{"formula": "Ru(cyclo[CH2CHCHCHCHCH])* on Ru(10-15) precovered by O (13.3 per nm²)", "case": "cell cross-section 1.35 nm^2", "xc": "r2SCAN+rVV10//rev-vdW-DF2", "remark": "the same calculation in rev-vdW-DF2 missed its lab check on clean surfaces; an adsorbate's ring lies on the surface, and has nearly left its metal; the search may have missed a lower arrangement of the layer; it binds differently on the clean surface", "adsorption energy penalty vs. the clean surface (positive = weaker binding) [eV]": 1.74}
{"formula": "CH2OH* on F-precovered Rh(111), 11.9 F nm⁻²", "case": "cell cross-section 1.01 nm^2", "xc": "r2SCAN+rVV10//rev-vdW-DF2", "remark": "the same calculation in rev-vdW-DF2 missed its lab check on clean surfaces; includes a transfer of charge that depends on the cell, and is probably overstated; the slab's lower magnetic state isn't used; it binds differently on the clean surface", "adsorption energy penalty vs. the clean surface (positive = weaker binding) [eV]": -0.83}
{"formula": "TaI5* on Al-terminated Al3Ta(110) precovered by CH3CH(CH2)CH3* at 3.6 nm⁻²", "case": "cell cross-section 1.4 nm^2", "xc": "r2SCAN+rVV10//rev-vdW-DF2", "remark": "the same calculation in rev-vdW-DF2 missed its lab check on clean surfaces; the layer rearranges into a higher form than its reference, and a lower one may exist; an adsorbed state may be short-lived; it binds differently on the clean surface", "adsorption energy penalty vs. the clean surface (positive = weaker binding) [eV]": 2.22}
{"formula": "SiHCl3 adsorbed on the Si-terminated Mo3Si(110) surface pre-covered by 5.9 I nm⁻²", "case": "cell cross-section 1.35 nm^2", "xc": "rev-vdW-DF2", "remark": "this method missed its lab check on clean surfaces; it binds differently on the clean surface", "adsorption energy penalty vs. the clean surface (positive = weaker binding) [eV]": 0.19}
{"formula": "HCOO on Mo(321) at an initial Cp coverage of 2.4 nm⁻²", "case": "cell cross-section 1.67 nm^2", "xc": "RPBE//rev-vdW-DF2", "remark": "the same calculation in rev-vdW-DF2 missed its lab check on clean surfaces; the layer has a lower arrangement that the search missed; the clean surface's cell may differ in width", "adsorption energy penalty vs. the clean surface (positive = weaker binding) [eV]": 0.61}
{"formula": "AlI3 adsorbed on Al-terminated θ-CuAl2(001) precovered with 6.8 I per nm²", "case": "1.46 nm² cell", "xc": "RPBE//rev-vdW-DF2", "remark": "the same calculation in rev-vdW-DF2 missed its lab check on clean surfaces; the surface itself rearranges; an adsorbed state may be short-lived; it binds differently on the clean surface", "adsorption energy penalty vs. the clean surface (positive = weaker binding) [eV]": 1.58}
{"formula": "N2H4 adsorbed on Ir(211) precovered with 1.6 hfac per nm²", "case": "1.82 nm² cell, hfac: hexafluoroacetylacetonate", "xc": "optB88-vdW//rev-vdW-DF2", "remark": "the same calculation in rev-vdW-DF2 missed its lab check on clean surfaces; the clean surface's cell may differ in width", "adsorption energy penalty vs. the clean surface (positive = weaker binding) [eV]": -0.67}
{"formula": "Si2H6 on Ni/Si-terminated NiSi(111) in the presence of preadsorbed CH2CHCH2 (1.7 × 10¹⁴ cm⁻²)", "case": "cell cross-section 1.16 nm^2", "xc": "rev-vdW-DF2", "remark": "this method missed its lab check on clean surfaces; an adsorbed state may be short-lived; it may split as it lands; it binds differently on the clean surface", "adsorption energy penalty vs. the clean surface (positive = weaker binding) [eV]": -0.03}
{"formula": "MoF6* on N(CH3)2-precovered Si-terminated t-MoSi2(112) (3.2 N(CH3)2 per nm²)", "case": "cell cross-section 1.24 nm^2", "xc": "rev-vdW-DF2", "remark": "this method missed its lab check on clean surfaces; a ligand has nearly left the adsorbed molecule", "adsorption energy penalty vs. the clean surface (positive = weaker binding) [eV]": -0.05}
{"formula": "Ru(Me-amd)2(CO)2 adsorbed on Al-terminated RuAl(100) precovered with 22.3 Ru per nm²", "case": "1.61 nm² cell, Me-amd: N,N'-dimethylacetamidinate", "xc": "rev-vdW-DF2", "remark": "this method missed its lab check on clean surfaces; an adsorbed state may be short-lived; the search may have missed a lower arrangement of the layer; it binds differently on the clean surface", "adsorption energy penalty vs. the clean surface (positive = weaker binding) [eV]": -4.52}
{"formula": "SiH3CH3 adsorbed on the Si-terminated NiSi2(111) surface pre-covered by 15.6 Ni nm⁻²", "case": "cell cross-section 1.15 nm^2", "xc": "rev-vdW-DF2", "remark": "this method missed its lab check on clean surfaces; it binds differently on the clean surface", "adsorption energy penalty vs. the clean surface (positive = weaker binding) [eV]": -1.34}
{"formula": "atomic I adsorbed on Co/Si-terminated CoSi(100) precovered with 1.3 iPr-amd per nm²", "case": "1.56 nm² cell, iPr-amd: N,N'-diisopropylacetamidinate", "xc": "RPBE//rev-vdW-DF2", "remark": "the same calculation in rev-vdW-DF2 missed its lab check on clean surfaces; the clean surface's cell may differ in width", "adsorption energy penalty vs. the clean surface (positive = weaker binding) [eV]": 0.27}